First-principles data

compound & symmetry & case & method & remark & work function [eV] \\
\hline
SrZn₃ & Pmmn, No. 59 & (100)-oriented surface, 4.3 Å slab & HSE06 & - & 3.1 \\
CoGe (cobalt monogermanide) & Pnma, No. 62 & (100)-oriented surface, 5.4 Å slab & PBEsol & - & 4.8 \\
RuCoNi₂ & R3̄m, No. 166 & (112̄0)-oriented surface, 7.6 Å slab & HSE06 & doubtful & 4.1 \\
WNi2 & - & (110) film, about 11 Å thick ({111} on the underlying cubic axes), with Co for the outermost Ni & PBEsol & - & 5.1 \\
VNi₆Ge₆ & P6/mmm, No. 191 & (101̄1)-oriented surface, 11.3 Å slab & r2SCAN+rVV10 & - & 4.9 \\
Nb₂RhCo₂ & P4/mbm, No. 127 & (100)-oriented surface, 10.1 Å slab & r2SCAN & - & 4.1 \\
CrRh₂ & I4/mmm, No. 139 & (101)-oriented surface, 12.9 Å slab & PBEsol & - & 4.6 \\
Ca3La4 & I4/mmm & (101) surface, 3.7 Å film & SOGGA & doubtful: the cells may differ in a second way, such as a distortion that only some of them made, so their differences needn't come from the stated change & 2.9 \\
LaPdSi & P6₃/mmc, No. 194 & (112̄0)-oriented surface, 4.2 Å slab & r2SCAN+rVV10+SOC & - & 3.7 \\
FeIr3Ga2 & P4/mmm & (101) surface, 5.7 Å film & r2SCAN & - & 4.6 \\
Ta3NbC & C2/m & (110) surface, 6.3 Å film & r2SCAN & - & 3.6 \\
ScHfCu & I4mm, No. 107 & (110)-oriented surface, 8.9 Å slab & PBEsol & - & 3.5 \\
Ta₈Sn & I4/mmm, No. 139 & (100)-oriented surface, 4.9 Å slab & r2SCAN & - & 3.6 \\
CoNi₂Zn & R3̄m, No. 166 & (101̄0)-oriented surface, 5.8 Å slab & PBEsol & - & 4.7 \\
CoNi₂Se₄ & C2/m, No. 12 & (010)-oriented surface, 5.4 Å slab & PBEsol & - & 5.1 \\
Hf4VN4 & I4/m & (110) surface, 14.6 Å film & HSE06 & - & 2.7 \\
CaAu₂AgAl₂ & P3̄m1, No. 164 & (112̄0)-oriented surface, 8.9 Å slab & rMS-RPBEl & - & 4.0 \\
Zr₂SSeTe₂ & Pm, No. 6 & 2D form, 3-layer-thick film & N12 & doubtful & 4.5 \\
MgRhCuSn & F4̄3m, No. 216 & (110)-oriented surface, 6.7 Å slab & PBEsol & - & 4.3 \\
Ca₃Ir₂Zn₃ & Cmcm, No. 63 & (001)-oriented surface, 7.4 Å slab & LDA & - & 3.5 \\
C54 RuAl₂ & - & (010)-oriented surface, 8.0 Å slab & TASK & doubtful & 4.7 \\
YZr₂Ga & Cmcm, No. 63 & (110)-oriented surface, 12.5 Å slab & SCAN+rVV10 & - & 3.2 \\
Mn₂AuN & R3̄m, No. 166 & (112̄0)-oriented surface, 8.6 Å slab & WC & - & 4.2 \\
Ta₃NbMn₂ & P4/mmm, No. 123 & (110)-oriented surface, 8.7 Å slab & PBEsol & - & 4.6 \\
NbWAl₆ & C2/m, No. 12 & (010)-oriented surface, 9.7 Å slab & PBEsol & - & 4.4 \\
Ta2Ru3Al & P4/mmm & (101) surface, 11.8 Å film & optB88-vdW & - & 3.6 \\
Zr₅In & Cmmm, No. 65 & (010)-oriented surface, 20.4 Å slab & r2SCAN & - & 3.9 \\
Nb₂Co₂In & P4/mbm, No. 127 & (100)-oriented surface, 14.0 Å slab & HSE06 & - & 4.1 \\
TiTa₂ & I4/mmm, No. 139 & (110)-oriented surface, 9.3 Å slab & PBEsol+SOC & - & 4.8 \\
Zr₂Ni₇ & C2/m, No. 12 & (001)-oriented surface, 17.9 Å slab & BEEF-vdW & - & 5.0 \\
CaVGe3 & P63/mmc & (10-10) surface, 21.3 Å film & HISS & - & 4.1 \\
Au₃Ag₈ & C2/m, No. 12 & (100)-oriented surface, 13.1 Å slab & PBEsol & - & 4.5 \\